Relaxed structures from a DFT study of Mo on Al's site in InAl3As4 (P-43m)

They can include metastable forms and reference structures, such as a clean host or a free molecule. Learned potentials proposed many of the starting structures, and made any amorphous part.

A periodic cell (Al35As48In12Mo, charge +2, atomic moments summing to 1 μB), relaxed in r2SCAN:
96
Lattice="5.7807 11.5614 5.7807 5.7807 5.7807 -11.5614 -5.7807 11.5614 -5.7807" pbc="T T T"
Al 0.003 14.448 -14.448
Al 2.929 17.31 -14.406
As 4.257 13.054 -13.059
As 1.501 15.833 -13.057
Al 2.895 14.455 -11.548
In 0.035 17.341 -11.536
Al 2.928 20.206 -11.52
As 1.501 13.068 -10.057
As -1.516 15.85 -10.068
As 4.282 15.841 -10.061
As 4.291 21.631 -10.058
As 4.26 10.015 -10.018
As 7.29 13.086 -10.048
As 1.511 18.855 -10.037
As 7.294 24.636 -10.043
Mo 5.783 8.661 -8.666
Al 0.007 14.475 -8.674
Al 5.785 14.471 -8.67
Al 2.905 17.339 -8.667
Al 5.783 20.232 -8.673
Al 2.895 23.109 -8.663
Al 2.86 11.597 -8.63
As 4.238 7.309 -7.305
As 7.306 10.029 -7.316
As 1.489 10.055 -7.287
As -1.51 13.077 -7.298
As 4.273 13.091 -7.295
As 1.502 15.849 -7.28
As 7.285 15.841 -7.28
As 4.268 18.861 -7.291
As 1.503 21.621 -7.28
As 7.274 21.627 -7.28
As 4.265 24.64 -7.295
Al -2.889 8.674 -5.77
In 0.008 11.594 -5.777
In 5.739 11.594 -5.765
Al -2.857 14.505 -5.816
Al 2.891 14.468 -5.778
Al 8.67 14.453 -5.79
In 5.769 17.349 -5.797
In 11.519 17.345 -5.801
In 0.013 17.379 -5.788
Al 2.886 20.238 -5.78
Al 8.634 20.197 -5.817
In 5.764 23.133 -5.783
Al 2.857 8.717 -5.742
As 1.493 7.281 -4.281
As -1.49 10.059 -4.279
As 4.284 10.062 -4.265
As 1.521 13.076 -4.269
As 7.308 13.054 -4.282
As -1.486 15.843 -4.277
As 4.282 15.843 -4.278
As 10.065 15.832 -4.279
As 1.514 18.86 -4.257
As 7.276 18.853 -4.268
As 4.269 21.622 -4.278
As -4.237 13.096 -4.245
Al 2.888 5.796 -2.891
Al 0.009 8.674 -2.878
Al 5.783 8.678 -2.876
Al 2.891 11.569 -2.879
Al 5.775 14.444 -2.905
Al 0.025 14.464 -2.89
Al 2.894 17.34 -2.889
Al 8.637 17.303 -2.929
Al -2.854 17.377 -2.93
Al 0.001 20.248 -2.887
Al 5.762 20.236 -2.895
Al 2.888 23.128 -2.899
As 1.496 4.28 -1.516
As 4.266 7.299 -1.511
As 1.505 10.058 -1.501
As -1.493 13.084 -1.512
As 4.276 13.075 -1.511
As 1.512 15.842 -1.499
As 7.275 15.833 -1.506
As -1.501 18.856 -1.504
As 4.259 18.862 -1.508
As 1.514 21.639 -1.485
In 0.042 5.814 -0.014
Al 2.899 8.685 0.002
In 0.01 11.573 0.008
In 5.779 11.572 -0.001
Al 2.894 14.453 -0.002
Al 8.663 14.45 -0.006
In 5.76 17.347 -0.013
In 0.016 17.355 -0.001
As 4.284 10.064 1.507
As 1.512 13.074 1.509
As 7.291 13.075 1.506
As 4.277 15.835 1.5
Al 2.881 11.552 2.883
Al 5.778 14.453 2.875
Al 2.886 17.327 2.885
As 4.267 13.077 4.253

A periodic cell (Al17As24In6Mo, charge +2, net moment 1 μB), relaxed in HSE06 with forces of up to 0.13 eV/Å left:
48
Lattice="-5.7807 -5.7807 5.7807 -5.7807 5.7807 5.7807 -5.7807 0 -11.5614" pbc="T T T"
As -7.311 1.552 -7.338
As -10.067 4.286 -7.271
Al -8.646 -2.845 -5.823
In -11.531 -0.01 -5.784
In -5.71 -0.001 -5.785
Al -8.693 2.938 -5.746
As -7.279 -1.489 -4.302
As -10.061 1.509 -4.286
As -10.037 -4.22 -4.221
As -13.108 -1.549 -4.22
Mo -11.563 -2.881 -2.887
Al -8.629 0.045 -2.942
Al -2.887 -0.022 -2.894
Al -11.558 2.893 -2.897
Al -5.771 2.883 -2.878
Al -14.492 0.042 -2.846
As -10.013 -1.547 -1.565
As -7.263 -4.272 -1.521
As -4.265 -1.525 -1.516
As -13.06 1.515 -1.507
As -7.272 1.495 -1.508
As -10.046 4.255 -1.513
Al -8.628 -2.939 0.022
In -11.591 -0.007 -0.007
In -5.77 -0.022 -0.017
In -0.062 -0.002 -0.01
Al -8.656 2.872 -0.004
As -10.047 -4.27 1.514
As -13.056 -1.508 1.517
As -7.282 -1.508 1.493
As -10.034 1.469 1.48
As -4.293 1.506 1.513
As -7.289 4.259 1.507
Al -2.916 -0.027 2.838
Al -5.788 -2.897 2.87
Al -14.423 -0.024 2.935
Al -8.669 -0.031 2.885
Al -11.538 2.88 2.859
Al -5.805 2.875 2.911
As -7.292 -4.268 4.26
As -10.055 -1.509 4.276
As -4.283 -1.511 4.26
As -7.308 1.468 4.295
Al -8.711 -2.938 5.751
In -11.565 -0.021 5.784
Al -8.683 2.872 5.782
As -10.068 1.494 7.283
As -7.288 4.258 7.285

A periodic cell (Al17As24In6Mo, charge +1, net moment 2 μB), relaxed in HSE06:
48
Lattice="-5.7807 -5.7807 5.7807 -5.7807 5.7807 5.7807 -5.7807 0 -11.5614" pbc="T T T"
As -7.309 1.508 -7.287
Al -8.655 -2.859 -5.797
In -11.55 0.004 -5.786
In -5.743 -0.003 -5.782
Al -8.691 2.921 -5.759
As -10.047 -4.265 -4.265
As -7.276 -1.497 -4.283
As -10.062 1.511 -4.279
Mo -11.568 -2.883 -2.882
Al -14.48 0.028 -2.858
Al -8.645 0.03 -2.924
Al -2.89 -0.008 -2.891
Al -11.564 2.894 -2.891
Al -5.777 2.888 -2.889
As -7.27 -4.276 -1.507
As -10.029 -1.509 -1.517
As -4.271 -1.512 -1.506
As -13.067 1.515 -1.501
As -7.28 1.504 -1.508
As -10.051 4.264 -1.509
Al -8.645 -2.92 0.016
In -11.576 0.004 0
In -5.783 -0.014 -0.009
In -0.036 -0.001 -0.002
Al -8.665 2.882 -0.001
As -10.051 -4.273 1.511
As -13.063 -1.501 1.509
As -7.29 -1.506 1.506
As -10.05 1.494 1.497
As -4.293 1.504 1.507
As -7.289 4.27 1.504
Al -5.789 -2.893 2.887
Al -14.435 -0.01 2.92
Al -8.672 -0.008 2.889
Al -2.913 -0.013 2.861
Al -11.549 2.888 2.883
Al -5.797 2.887 2.896
As -7.295 -4.272 4.271
As -10.054 -1.508 4.272
As -4.283 -1.505 4.275
As -7.296 1.495 4.283
As -4.288 4.281 4.283
Al -8.699 -2.919 5.766
In -11.558 -0.013 5.784
Al -8.679 2.882 5.785
As -7.313 -1.507 7.298
As -10.065 1.504 7.29
As -7.293 4.268 7.288

A periodic cell (Al17As24In6Mo, net moment 3 μB), relaxed in HSE06:
48
Lattice="-5.7807 -5.7807 5.7807 -5.7807 5.7807 5.7807 -5.7807 0 -11.5614" pbc="T T T"
As -7.299 -1.487 -10.035
As -7.409 1.518 -7.291
As -10.077 -1.53 -7.247
Al -8.608 -2.885 -5.794
In -5.774 0.051 -5.844
Al -8.738 2.896 -5.762
In -11.567 -5.728 -5.722
In -11.594 -0.052 -5.726
As -9.944 -4.257 -4.262
As -7.237 -1.482 -4.304
As -10.082 1.49 -4.261
Mo -11.567 -2.904 -2.884
Al -8.617 0.024 -2.921
Al -2.892 -0.002 -2.891
Al -11.565 2.893 -2.891
As -7.246 -4.28 -1.514
As -9.937 -1.526 -1.543
As -4.271 -1.509 -1.504
As -13.046 1.492 -1.517
As -7.267 1.528 -1.522
As -10.045 4.29 -1.528
In -11.528 -0.053 -0.061
Al -8.614 -2.906 0.006
In -5.798 -0.008 -0.011
Al -8.673 2.897 -0.015
As -10.038 -4.275 1.484
As -13.049 -1.526 1.467
As -7.282 -1.503 1.525
As -10.055 1.486 1.471
As -4.318 1.5 1.514
As -7.29 4.274 1.504
Al -11.545 -2.89 2.86
Al -5.802 -2.892 2.919
Al -14.387 -0.018 2.883
Al -8.672 0.01 2.889
Al -2.959 -0.02 2.899
Al -11.536 2.889 2.868
Al -5.81 2.888 2.913
As -7.31 -4.275 4.297
As -10.06 -1.505 4.254
As -7.292 1.487 4.31
As -4.327 4.296 4.304
Al -8.73 -2.904 5.778
In -11.544 -0.009 5.786
Al -8.672 2.896 5.799
As -7.404 -1.523 7.321
As -10.078 1.527 7.303
Al -8.727 0.023 8.701

A periodic cell (Al17As24In6Mo, charge -1), relaxed in HSE06:
48
Lattice="-5.7807 -5.7807 5.7807 -5.7807 5.7807 5.7807 -5.7807 0 -11.5614" pbc="T T T"
As -7.298 -1.486 -10.04
Al -8.692 0.003 -8.635
As -10.072 -1.506 -7.258
As -7.317 1.523 -7.281
In -11.542 -5.764 -5.755
Al -8.667 -2.897 -5.769
In -5.815 0.016 -5.789
Al -8.694 2.881 -5.768
As -10.051 -4.253 -4.256
As -7.29 -1.498 -4.256
As -10.076 1.514 -4.257
Mo -11.573 -2.883 -2.875
Al -5.797 -2.882 -2.87
Al -8.678 0.018 -2.871
Al -2.898 0.017 -2.88
Al -11.573 2.9 -2.881
As -7.293 -4.278 -1.486
As -10.047 -1.51 -1.512
As -4.284 -1.493 -1.492
As -13.07 1.516 -1.504
As -7.288 1.535 -1.506
As -10.063 4.292 -1.502
Al -8.674 -2.867 0.01
In -11.547 -0.007 -0.016
In -5.803 0.009 0.008
Al -8.688 2.906 0.004
As -10.055 -4.273 1.501
As -13.07 -1.502 1.499
As -7.299 -1.497 1.533
As -10.075 1.525 1.516
As -4.287 1.504 1.507
As -7.294 4.289 1.509
Al -11.562 -2.881 2.873
Al -5.801 -2.879 2.924
Al -14.453 0.006 2.874
Al -8.68 0.026 2.899
Al -5.785 2.9 2.889
As -7.304 -4.271 4.301
As -10.061 -1.5 4.263
As -7.288 1.527 4.283
As -4.287 4.279 4.276
Al -8.686 -2.866 5.793
In -11.552 0.008 5.787
In -5.814 -0.007 5.811
Al -8.674 2.907 5.799
As -7.31 -1.51 7.312
As -10.073 1.535 7.307
Al -8.682 0.015 8.669

A periodic cell (Al17As24In6Mo, charge -2, net moment 3 μB), relaxed in HSE06:
48
Lattice="-5.7807 -5.7807 5.7807 -5.7807 5.7807 5.7807 -5.7807 0 -11.5614" pbc="T T T"
As -7.283 -1.461 -10.031
Al -8.683 0.041 -8.626
As -10.037 -1.511 -7.259
As -7.367 1.558 -7.232
Al -8.623 -2.923 -5.793
In -5.843 0.039 -5.797
In -11.498 -5.731 -5.737
Al -8.736 2.863 -5.745
As -10.006 -4.191 -4.282
As -7.283 -1.514 -4.255
As -10.097 1.472 -4.235
Mo -11.589 -2.862 -2.878
Al -5.792 -2.878 -2.863
Al -8.689 -0.033 -2.85
Al -2.9 0.017 -2.879
Al -11.574 2.883 -2.88
As -7.289 -4.264 -1.472
As -9.977 -1.578 -1.46
As -4.286 -1.484 -1.479
As -13.043 1.468 -1.522
As -7.308 1.54 -1.514
As -10.074 4.317 -1.517
In -11.511 -0.065 -0.027
In -5.818 0.024 0.007
Al -8.704 2.925 -0.007
Al -8.641 -2.869 0.067
As -10.07 -4.279 1.512
As -13.1 -1.5 1.491
As -10.081 1.535 1.51
As -4.293 1.517 1.497
As -7.296 4.298 1.5
As -7.268 -1.479 1.574
Al -11.594 -2.87 2.856
Al -5.775 -2.874 2.943
Al -14.458 0.05 2.859
Al -8.681 0.053 2.902
Al -5.793 2.905 2.886
As -10.095 -1.483 4.225
As -7.291 -4.283 4.293
As -7.28 1.534 4.295
As -4.296 4.268 4.274
Al -8.723 -2.876 5.731
In -5.824 -0.058 5.816
In -11.542 0.021 5.79
Al -8.658 2.925 5.81
As -7.386 -1.555 7.229
As -10.057 1.538 7.315
Al -8.669 -0.03 8.649

A periodic cell (Al17As24In6Mo, charge +3), relaxed in HSE06 with forces of up to 0.20 eV/Å left:
48
Lattice="-5.7807 -5.7807 5.7807 -5.7807 5.7807 5.7807 -5.7807 0 -11.5614" pbc="T T T"
As -7.238 1.572 -7.345
Al -8.636 -2.819 -5.828
In -11.517 0.024 -5.809
In -5.688 -0.027 -5.75
Al -8.706 2.963 -5.735
As -7.283 -1.499 -4.283
As -10.054 1.51 -4.283
As -10.117 -4.2 -4.206
As -13.058 -1.546 -4.218
Mo -11.566 -2.862 -2.883
Al -2.889 -0.021 -2.892
Al -8.621 0.051 -2.944
Al -11.561 2.893 -2.894
Al -5.784 2.886 -2.861
As -10.067 -1.544 -1.557
As -7.271 -4.255 -1.528
As -4.264 -1.516 -1.51
As -13.072 1.518 -1.502
As -7.276 1.489 -1.492
As -10.052 4.249 -1.511
Al -8.622 -2.947 0.04
In -11.609 0.027 0.025
In -5.762 -0.019 -0.007
In -0.093 -0.028 -0.038
Al -8.653 2.875 0.005
As -10.054 -4.256 1.528
As -13.061 -1.5 1.524
As -7.282 -1.499 1.492
As -10.025 1.477 1.491
As -4.291 1.522 1.527
As -7.293 4.267 1.507
Al -2.926 -0.035 2.82
Al -5.783 -2.895 2.86
Al -8.673 -0.034 2.89
Al -11.525 2.883 2.868
Al -5.822 2.879 2.91
Al -14.419 -0.032 2.963
As -7.292 -4.253 4.255
As -10.062 -1.501 4.285
As -4.285 -1.505 4.262
As -7.321 1.476 4.293
As -4.287 4.278 4.282
Al -8.724 -2.944 5.743
In -11.58 -0.016 5.781
Al -8.691 2.874 5.78
As -10.07 1.489 7.275
As -7.291 4.253 7.291
Al -8.725 0.049 8.726

A periodic cell (Al17As24In6Mo, charge -3), relaxed in HSE06:
48
Lattice="-5.7807 -5.7807 5.7807 -5.7807 5.7807 5.7807 -5.7807 0 -11.5614" pbc="T T T"
As -7.29 -1.485 -10.031
Al -8.715 -0.021 -8.622
As -10.064 -1.546 -7.232
As -7.404 1.479 -7.234
Al -8.627 -2.919 -5.756
In -5.811 0.001 -5.804
Al -8.722 2.883 -5.779
In -11.498 -5.747 -5.72
In -11.606 -0.08 -5.688
As -9.998 -4.222 -4.243
As -13.031 -1.624 -4.168
As -7.261 -1.514 -4.244
As -10.067 1.487 -4.245
Al -14.414 -0.043 -2.915
Al -8.675 -0.021 -2.862
Al -2.884 0.015 -2.891
Al -11.571 2.864 -2.88
Mo -11.584 -3.034 -2.802
As -10.026 -1.59 -1.579
As -7.254 -4.289 -1.498
As -4.264 -1.496 -1.488
As -13.053 1.473 -1.508
As -7.284 1.543 -1.515
As -10.042 4.291 -1.524
In -11.496 -0.082 -0.071
Al -8.639 -2.864 -0.018
In -5.795 0.023 -0.004
Al -8.679 2.915 0.002
As -10.037 -4.277 1.479
As -13.054 -1.529 1.475
As -7.274 -1.501 1.531
As -10.072 1.51 1.493
As -4.287 1.494 1.516
As -7.267 4.294 1.495
Al -14.416 0.002 2.84
Al -11.537 -2.884 2.874
Al -5.783 -2.908 2.929
Al -8.653 0.055 2.888
Al -11.541 2.888 2.906
Al -5.782 2.883 2.892
As -7.297 -4.29 4.31
As -10.023 -1.498 4.256
As -7.242 1.503 4.294
As -4.298 4.277 4.267
Al -8.658 -2.869 5.823
In -11.512 0.018 5.78
Al -8.638 2.895 5.791
As -10.031 1.526 7.309

A periodic cell (Al17As24In6Mo, charge -3, net moment 4 μB), relaxed in HSE06:
48
Lattice="-5.7807 -5.7807 5.7807 -5.7807 5.7807 5.7807 -5.7807 0 -11.5614" pbc="T T T"
As -7.288 -1.494 -10.032
Al -8.707 -0.04 -8.608
As -10.081 -1.564 -7.239
As -7.428 1.428 -7.198
Al -8.619 -2.923 -5.773
In -5.8 0.005 -5.81
Al -8.717 2.864 -5.767
In -11.513 -5.76 -5.726
In -11.585 -0.053 -5.716
As -9.924 -4.318 -4.312
As -7.258 -1.515 -4.248
As -10.073 1.489 -4.238
Al -8.647 0 -2.861
Al -2.884 0.009 -2.887
Al -11.563 2.877 -2.881
Mo -11.571 -2.981 -2.839
As -7.277 -4.295 -1.493
As -9.937 -1.492 -1.474
As -4.266 -1.498 -1.48
As -13.037 1.483 -1.516
As -7.253 1.545 -1.517
As -10.04 4.281 -1.519
Al -8.627 -2.862 0.018
In -11.516 -0.066 -0.045
In -5.794 0.018 0.011
Al -8.669 2.898 0.002
As -10.029 -4.287 1.484
As -13.036 -1.558 1.478
As -10.074 1.515 1.502
As -4.266 1.484 1.512
As -7.267 4.286 1.497
As -7.267 -1.495 1.559
Al -14.408 -0.035 2.845
Al -11.52 -2.894 2.864
Al -5.806 -2.911 2.938
Al -8.661 0.058 2.894
Al -11.552 2.882 2.923
Al -5.773 2.872 2.881
As -10.046 -1.497 4.238
As -7.299 -4.299 4.314
As -7.252 1.512 4.296
As -4.292 4.27 4.268
Al -8.688 -2.874 5.782
In -11.523 0.016 5.777
Al -8.655 2.88 5.802
As -7.369 -1.502 7.272
As -10.071 1.534 7.32
Al -8.666 -0.004 8.656

A periodic cell (Al17As24In6Mo, charge -1, net moment 2 μB), relaxed in HSE06:
48
Lattice="-5.7807 -5.7807 5.7807 -5.7807 5.7807 5.7807 -5.7807 0 -11.5614" pbc="T T T"
As -7.295 -1.486 -10.039
As -7.376 1.515 -7.29
As -10.073 -1.529 -7.246
Al -8.628 -2.907 -5.779
In -5.809 0.028 -5.83
Al -8.719 2.874 -5.779
In -11.531 -5.747 -5.733
In -11.605 -0.045 -5.731
As -9.979 -4.256 -4.262
As -7.255 -1.504 -4.28
As -10.075 1.49 -4.26
Mo -11.567 -2.905 -2.882
Al -8.639 0.007 -2.896
Al -2.893 0.01 -2.891
Al -11.566 2.886 -2.891
As -7.263 -4.285 -1.505
As -9.973 -1.531 -1.537
As -4.274 -1.499 -1.499
As -13.053 1.491 -1.518
As -7.275 1.537 -1.523
As -10.049 4.291 -1.525
In -11.516 -0.045 -0.055
Al -8.64 -2.889 -0.002
In -5.805 0.001 -0.009
Al -8.681 2.904 -0.011
As -10.047 -4.282 1.478
As -13.052 -1.525 1.464
As -7.286 -1.502 1.528
As -10.063 1.507 1.489
As -4.303 1.494 1.506
As -7.289 4.285 1.5
Al -11.549 -2.886 2.855
Al -5.798 -2.889 2.925
Al -14.408 -0.009 2.859
Al -8.672 0.022 2.89
Al -2.94 -0.012 2.92
Al -11.55 2.89 2.889
Al -5.796 2.89 2.892
As -7.301 -4.283 4.301
As -10.055 -1.505 4.252
As -7.282 1.506 4.292
As -4.309 4.277 4.28
Al -8.703 -2.89 5.786
In -11.538 0 5.783
Al -8.665 2.902 5.795
As -7.364 -1.531 7.315
As -10.071 1.533 7.303
Al -8.703 0.005 8.674

A periodic cell (Al17As24In6Mo, charge -1, net moment 4 μB), relaxed in HSE06:
48
Lattice="-5.7807 -5.7807 5.7807 -5.7807 5.7807 5.7807 -5.7807 0 -11.5614" pbc="T T T"
As -7.283 -1.464 -10.036
Al -8.697 0.03 -8.642
As -10.04 -1.515 -7.266
As -7.398 1.534 -7.212
In -11.539 -5.733 -5.753
Al -8.596 -2.913 -5.828
In -5.802 0.045 -5.811
Al -8.749 2.868 -5.731
As -9.953 -4.239 -4.342
As -7.253 -1.511 -4.291
As -10.099 1.459 -4.236
Mo -11.568 -2.885 -2.886
Al -8.655 -0.033 -2.877
Al -2.893 -0.011 -2.89
Al -11.565 2.887 -2.891
As -7.266 -4.271 -1.489
As -4.277 -1.504 -1.488
As -13.028 1.46 -1.544
As -7.284 1.517 -1.523
As -10.062 4.312 -1.527
As -9.93 -1.547 -1.432
In -11.527 -0.061 -0.036
In -5.803 0 0.001
Al -8.683 2.908 -0.025
Al -8.605 -2.888 0.064
As -10.045 -4.286 1.504
As -13.085 -1.51 1.484
As -10.064 1.51 1.48
As -4.299 1.509 1.491
As -7.285 4.281 1.488
As -7.252 -1.494 1.567
Al -11.577 -2.889 2.846
Al -5.771 -2.891 2.934
Al -14.43 0.032 2.863
Al -8.673 0.03 2.891
Al -11.551 2.89 2.892
Al -5.796 2.89 2.891
As -10.09 -1.498 4.213
As -7.302 -4.287 4.277
As -7.282 1.51 4.301
As -4.309 4.269 4.29
Al -8.739 -2.89 5.719
In -5.813 -0.061 5.811
In -11.539 -0.001 5.775
Al -8.661 2.907 5.808
As -7.412 -1.543 7.209
As -10.063 1.515 7.303
Al -8.689 -0.032 8.656

A periodic cell (Al17As24In6Mo, charge -2, net moment 1 μB), relaxed in HSE06:
48
Lattice="-5.7807 -5.7807 5.7807 -5.7807 5.7807 5.7807 -5.7807 0 -11.5614" pbc="T T T"
As -7.296 -1.473 -10.033
Al -8.712 0.002 -8.618
As -7.367 1.526 -7.273
As -10.074 -1.522 -7.244
Al -8.637 -2.909 -5.772
In -5.828 0.029 -5.812
Al -8.718 2.874 -5.779
In -11.52 -5.747 -5.738
In -11.607 -0.044 -5.715
As -9.995 -4.243 -4.27
As -7.274 -1.501 -4.26
As -10.075 1.501 -4.251
As -13.086 -1.55 -4.215
Mo -11.573 -2.959 -2.878
Al -5.783 -2.881 -2.877
Al -8.679 -0.005 -2.867
Al -2.9 0.022 -2.885
Al -11.569 2.888 -2.888
As -10.041 -1.552 -1.557
As -7.279 -4.278 -1.497
As -4.282 -1.487 -1.487
As -13.056 1.501 -1.52
As -7.291 1.545 -1.517
As -10.057 4.302 -1.518
In -11.52 -0.045 -0.059
Al -8.666 -2.854 -0.012
In -5.815 0.017 0.004
Al -8.691 2.915 -0.004
As -10.048 -4.272 1.483
As -13.061 -1.518 1.473
As -7.296 -1.497 1.537
As -10.079 1.522 1.501
As -4.298 1.502 1.507
As -7.291 4.296 1.503
Al -14.428 0.004 2.847
Al -11.556 -2.88 2.86
Al -5.802 -2.884 2.933
Al -8.677 0.042 2.895
Al -5.793 2.896 2.89
As -7.311 -4.275 4.308
As -10.055 -1.498 4.256
As -7.278 1.519 4.294
As -4.303 4.279 4.269
Al -8.685 -2.856 5.808
In -11.54 0.015 5.784
Al -8.663 2.914 5.802
As -10.067 1.541 7.309
Al -8.673 -0.005 8.656

A periodic cell (Al17As24In6Mo, charge -2, net moment 5 μB), relaxed in HSE06:
48
Lattice="-5.7807 -5.7807 5.7807 -5.7807 5.7807 5.7807 -5.7807 0 -11.5614" pbc="T T T"
As -7.298 -1.484 -10.04
Al -8.714 -0.022 -8.616
As -10.086 -1.543 -7.242
As -7.406 1.448 -7.227
Al -8.645 -2.926 -5.767
In -5.822 0.016 -5.805
Al -8.711 2.857 -5.781
In -11.528 -5.762 -5.748
In -11.597 -0.028 -5.737
As -9.953 -4.328 -4.317
As -7.279 -1.507 -4.252
As -10.08 1.501 -4.248
Mo -11.573 -2.918 -2.879
Al -5.797 -2.882 -2.863
Al -8.66 0.017 -2.859
Al -2.899 0.008 -2.884
Al -11.569 2.887 -2.886
As -7.295 -4.283 -1.493
As -9.956 -1.462 -1.463
As -4.289 -1.484 -1.481
As -13.054 1.503 -1.52
As -7.264 1.558 -1.515
As -10.056 4.291 -1.511
Al -8.656 -2.848 0.012
In -11.534 -0.03 -0.038
In -5.812 0.018 0.013
Al -8.686 2.909 0
As -10.044 -4.284 1.485
As -13.049 -1.541 1.472
As -10.088 1.534 1.51
As -4.281 1.496 1.504
As -7.283 4.3 1.495
As -7.287 -1.486 1.559
Al -14.424 -0.021 2.846
Al -11.541 -2.88 2.851
Al -5.814 -2.882 2.942
Al -8.677 0.056 2.896
Al -5.781 2.897 2.875
As -10.064 -1.487 4.235
As -7.312 -4.286 4.307
As -7.269 1.535 4.284
As -4.295 4.272 4.261
Al -8.697 -2.85 5.782
In -11.543 0.017 5.774
Al -8.669 2.908 5.798
As -7.393 -1.459 7.251
As -10.092 1.553 7.308
Al -8.692 0.017 8.651

A periodic cell (Al17As24In6Mo, charge +2, net moment 1 μB), relaxed in DD-RSH-CAM with forces of up to 0.10 eV/Å left:
48
Lattice="-5.7807 -5.7807 5.7807 -5.7807 5.7807 5.7807 -5.7807 0 -11.5614" pbc="T T T"
As -7.318 1.554 -7.339
As -10.064 4.284 -7.273
Al -8.647 -2.845 -5.825
In -11.535 -0.014 -5.78
In -5.715 0.001 -5.787
Al -8.693 2.938 -5.745
As -7.281 -1.491 -4.3
As -10.061 1.51 -4.286
As -10.03 -4.218 -4.221
As -13.115 -1.551 -4.219
Mo -11.564 -2.881 -2.887
Al -8.63 0.046 -2.941
Al -2.887 -0.022 -2.894
Al -11.558 2.892 -2.896
Al -5.771 2.883 -2.88
Al -14.491 0.043 -2.847
As -10.007 -1.548 -1.566
As -7.266 -4.271 -1.522
As -4.263 -1.527 -1.517
As -13.059 1.515 -1.507
As -7.271 1.496 -1.508
As -10.047 4.254 -1.512
Al -8.629 -2.936 0.022
In -11.586 -0.011 -0.011
In -5.769 -0.022 -0.017
In -0.056 0 -0.007
Al -8.656 2.872 -0.005
As -10.047 -4.27 1.514
As -13.055 -1.507 1.517
As -7.282 -1.508 1.494
As -10.033 1.47 1.482
As -4.289 1.508 1.515
As -7.291 4.258 1.507
Al -2.915 -0.03 2.839
Al -5.787 -2.897 2.871
Al -14.424 -0.026 2.934
Al -8.669 -0.033 2.886
Al -11.538 2.88 2.859
Al -5.805 2.875 2.911
As -7.291 -4.268 4.26
As -10.056 -1.51 4.275
As -4.283 -1.511 4.26
As -7.309 1.469 4.294
Al -8.711 -2.936 5.75
In -11.566 -0.021 5.784
Al -8.682 2.871 5.783
As -10.068 1.495 7.283
As -7.287 4.258 7.284

A periodic cell (Al17As24In6Mo, charge +1, net moment 2 μB), relaxed in DD-RSH-CAM:
48
Lattice="-5.7807 -5.7807 5.7807 -5.7807 5.7807 5.7807 -5.7807 0 -11.5614" pbc="T T T"
As -7.313 1.508 -7.287
Al -8.655 -2.859 -5.797
In -11.55 0.002 -5.785
In -5.744 -0.002 -5.784
Al -8.692 2.921 -5.759
As -10.043 -4.265 -4.265
As -7.276 -1.497 -4.283
As -10.062 1.511 -4.279
Mo -11.568 -2.883 -2.882
Al -14.48 0.028 -2.857
Al -8.644 0.03 -2.924
Al -2.891 -0.008 -2.891
Al -11.564 2.894 -2.891
Al -5.777 2.888 -2.889
As -7.27 -4.275 -1.507
As -10.025 -1.509 -1.517
As -4.269 -1.513 -1.507
As -13.068 1.516 -1.501
As -7.281 1.505 -1.509
As -10.05 4.263 -1.51
Al -8.645 -2.92 0.016
In -11.576 0.003 -0.001
In -5.783 -0.014 -0.009
In -0.035 0.001 0
Al -8.666 2.882 -0.001
As -10.05 -4.272 1.511
As -13.063 -1.502 1.51
As -7.29 -1.507 1.507
As -10.05 1.494 1.497
As -4.293 1.505 1.507
As -7.29 4.27 1.505
Al -5.789 -2.892 2.888
Al -14.434 -0.011 2.92
Al -8.672 -0.008 2.889
Al -2.913 -0.014 2.861
Al -11.549 2.888 2.883
Al -5.797 2.888 2.897
As -7.295 -4.271 4.271
As -10.053 -1.509 4.27
As -4.283 -1.506 4.274
As -7.296 1.495 4.283
As -4.287 4.28 4.283
Al -8.699 -2.919 5.766
In -11.557 -0.013 5.784
Al -8.679 2.882 5.784
As -7.317 -1.507 7.298
As -10.064 1.505 7.29
As -7.293 4.267 7.288

A periodic cell (Al17As24In6Mo, net moment 3 μB), relaxed in DD-RSH-CAM:
48
Lattice="-5.7807 -5.7807 5.7807 -5.7807 5.7807 5.7807 -5.7807 0 -11.5614" pbc="T T T"
As -7.299 -1.487 -10.035
As -7.419 1.518 -7.29
As -10.077 -1.533 -7.247
Al -8.604 -2.885 -5.797
In -5.775 0.054 -5.847
Al -8.742 2.896 -5.76
In -11.566 -5.725 -5.719
In -11.595 -0.054 -5.724
As -9.935 -4.256 -4.263
As -7.235 -1.481 -4.305
As -10.083 1.489 -4.259
Mo -11.567 -2.906 -2.884
Al -8.613 0.026 -2.921
Al -2.892 -0.002 -2.891
Al -11.565 2.894 -2.891
As -7.246 -4.279 -1.514
As -9.93 -1.526 -1.543
As -4.27 -1.51 -1.505
As -13.045 1.491 -1.519
As -7.267 1.53 -1.522
As -10.044 4.289 -1.529
In -11.527 -0.054 -0.063
Al -8.612 -2.905 0.007
In -5.798 -0.009 -0.011
Al -8.673 2.897 -0.015
As -10.036 -4.275 1.484
As -13.049 -1.527 1.466
As -7.282 -1.503 1.527
As -10.055 1.486 1.471
As -4.318 1.5 1.515
As -7.291 4.273 1.505
Al -11.545 -2.89 2.859
Al -5.803 -2.892 2.921
Al -14.385 -0.02 2.883
Al -8.672 0.01 2.89
Al -2.962 -0.023 2.899
Al -11.536 2.889 2.867
Al -5.81 2.888 2.913
As -7.311 -4.275 4.298
As -10.06 -1.505 4.252
As -7.291 1.486 4.311
As -4.328 4.297 4.304
Al -8.732 -2.904 5.776
In -11.544 -0.01 5.787
Al -8.671 2.896 5.798
As -7.411 -1.522 7.322
As -10.079 1.529 7.303
Al -8.731 0.025 8.701
